SnZnLaAs [I4/mmm]; r2SCAN+rVV10; calculated band gap 0.00 eV